- C–H bond cleavage in EtCpH* to give (EtCp)* and H* over Ir(100), EtCpH: 1-ethylcyclopentadiene: r²SCAN+rVV10//rev-vdW-DF2 (remark: the same calculation in rev-vdW-DF2 missed its lab check) activation barrier relative to the adsorbed reactant 0.28 eV, saddle-point energy with respect to the gaseous reactant -3.29 eV
- surface reaction SiCl4(ads) → SiCl3(ads) + Cl(ads) on Ni/Si-terminated NiSi(111) initially covered with CO at 6.9 per nm², cell cross-section 1.16 nm^2: RPBE//rev-vdW-DF2 (remark: the surface itself rearranges; the reactant is unbound in this method, so this means little) activation barrier relative to the adsorbed reactant 2.53 eV
- the reaction CH3C(CH2)C(CH3)CH3* → dmbd* + H* on Al/Ru-terminated RuAl(110), dmbd: 2,3-dimethylbutadiene: rev-vdW-DF2 (remark: this method missed its lab check) activation barrier relative to the adsorbed reactant 0.12 eV
- the reaction CH3CH(CH3)OH* → CH3CH(CH3)O* + H* on Ru(0001) precovered with 9.8 O per nm², 1.02 nm² cell: rev-vdW-DF2 (remark: this method missed its lab check on clean surfaces' barriers) activation barrier relative to the adsorbed reactant 1.28 eV, ΔΔE_TS (covered − clean, each vs. gas phase) 0.26 eV
- decomposition of *Rh(CH2CHCH2)3 to *Rh(CH2CHCH2)2 and *CH2CHCH2 on CO-modified Rh(111) (CO coverage 7.6 nm⁻²), cell cross-section 1.57 nm^2: r²SCAN+rVV10//rev-vdW-DF2 (remark: the same calculation in rev-vdW-DF2 missed its lab check on clean surfaces' barriers; an adsorbed state may be short-lived; the path may rise further; only an estimate, as no saddle converged; the slab's lower magnetic state isn't used) activation barrier relative to the adsorbed reactant 0.33 eV
- PtF2(a) → PtF(a) + F(a) on the Pt(111) facet: optB88-vdW//rev-vdW-DF2 (remark: the same calculation in rev-vdW-DF2 missed its lab check) activation barrier relative to the adsorbed reactant 0.30 eV
- splitting of surface-bound SiI3N(C(CH3)(NCH3))(CH3) into surface-bound SiI2N(C(CH3)(NCH3))(CH3) and one iodine adatom on the CoSi2(110) face terminated by both cobalt and silicon: r²SCAN+rVV10//rev-vdW-DF2 (remark: the same calculation in rev-vdW-DF2 missed its lab check; a lower, chelated state may have been missed; the saddle has no imaginary mode on a rigid slab; DFT didn't follow the whole path) activation barrier relative to the adsorbed reactant 0.01 eV
- cleavage of hydrogen from surface-bound CH3CH(CH3)CH3, with CH3CH(CH2)CH3 and H both staying adsorbed, on Ni2Al3(10-11) terminated by aluminum: r²SCAN+rVV10//rev-vdW-DF2 (remark: the same calculation in rev-vdW-DF2 missed its lab check) activation barrier relative to the adsorbed reactant 1.26 eV, saddle-point energy with respect to the gaseous reactant 0.87 eV
- reaction Si3H8* → SiH3SiHSiH3* + H* on Si-terminated C54-TiSi2(111) precovered with 3.9 (Cp) per nm², cell cross-section 1.82 nm^2: r²SCAN+rVV10//rev-vdW-DF2 (remark: the same calculation in rev-vdW-DF2 missed its lab check on clean surfaces' barriers; it may split as it lands; the layer has a lower arrangement that the search missed; the surface itself rearranges; the layer rearranges into a higher form than its reference, and a lower one may exist; the barrier may be too low, as DFT didn't follow the whole path) activation barrier relative to the adsorbed reactant 2.19 eV
- the reaction Ni(PF3)3* → Ni(PF3)2* + PF3* on Al-terminated NiAl(100): r²SCAN+rVV10//rev-vdW-DF2 (remark: the same calculation in rev-vdW-DF2 missed its lab check; only an estimate, as no saddle converged) activation barrier relative to the adsorbed reactant 0.93 eV
- surface reaction Si3H8* → SiH3SiH2* + SiH3* over Si-terminated tetragonal MoSi2(112) pre-covered by 4.0 adsorbed N(CH3)2 per square nanometre, cell cross-section 1.24 nm^2: optB88-vdW//rev-vdW-DF2 (remark: the same calculation in rev-vdW-DF2 missed its lab check on clean surfaces' barriers; only an estimate, as no saddle converged) activation barrier relative to the adsorbed reactant 1.71 eV, saddle-point energy with respect to the gaseous reactant 1.10 eV, ΔΔE_TS (covered − clean, each vs. gas phase) 1.11 eV
- reaction PtCl2(CO)2* → PtCl2(CO)* + CO* on Si-terminated PtSi(011) (axes b < a < c) precovered with 5.7 Cl per nm², cell cross-section 1.58 nm^2: r²SCAN+rVV10//rev-vdW-DF2 (remark: the same calculation in rev-vdW-DF2 missed its lab check on clean surfaces' barriers; the saddle has no imaginary mode on a rigid slab; the surface itself rearranges; the layer rearranges into a higher form than its reference, and a lower one may exist) activation barrier relative to the adsorbed reactant 1.26 eV, saddle-point energy with respect to the gaseous reactant 0.75 eV